Q: What does r²SCAN give for Y6Ru5Ag (Immm)?
A: The formation energy is -0.35 eV per atom.

Task: estimate the HSE06+D3(BJ) result for an atomically thin sheet of orthorhombic ordered CrTeBr$_{0.5}$I$_{0.5}$ (Pmm2) (thickness 1 layer) (remark: doubtful: it includes the strain energy of another functional's geometry).
Answer: formation energy -0.74 eV per atom

Task: estimate the LDA result for monoclinic ordered Sr$_2$Si$_{0.5}$Ge$_{0.5}$O$_4$ (Pc) (remark: doubtful: it includes the strain energy of another functional's geometry).
Answer: formation energy -3.12 eV per atom

Task: estimate the r²SCAN result for Sc2SbTe (P63/mmc).
Answer: formation energy -1.29 eV per atom

Q: What does r²SCAN give for tetragonal Ta$_3$Se$_{12}$I (P4/mnc)?
A: The formation energy is -0.61 eV per atom.

Task: estimate the optB88-vdW result for tetragonal Pd-Zn-Al compound Pd$_5$Zn$_4$Al (P4/mmm) (remark: doubtful: it includes the strain energy of another functional's geometry).
Answer: formation energy -0.62 eV per atom

Task: estimate the SevenNet-l3i5 (machine-learned potential) result for monoclinic ordered Co$_2$Si$_{0.75}$Ge$_{0.25}$ (Pm).
Answer: formation energy -0.41 eV per atom

Q: What does HSE give for tetragonal Nb-V-Ni compound NbV$_5$Ni$_2$ (P$\bar{4}$m2)?
A: The formation energy is -0.08 eV per atom.

Q: What does PET-OMat-S (machine-learned potential) give for cubic hafnium palladium antimonide Hf$_6$PdSb (Pm$\bar{3}$)?
A: The formation energy is -0.27 eV per atom.

Task: estimate the LAK result for tetragonal Ta-Ti-W-Mo compound TaTiWMo$_5$ (P4$_2$/mmc) (remark: doubtful: it includes the strain energy of another functional's geometry).
Answer: formation energy -0.08 eV per atom

Q: What does optB88-vdW give for orthorhombic In$_3$Al$_3$P$_2$As$_4$ (C222) (remark: doubtful: it includes the strain energy of another functional's geometry)?
A: The formation energy is -0.41 eV per atom.

Q: What does SevenNet-l3i5 (machine-learned potential) give for tetragonal tantalum molybdenum nitride TaMoN (P4/nmm)?
A: The formation energy is -0.81 eV per atom.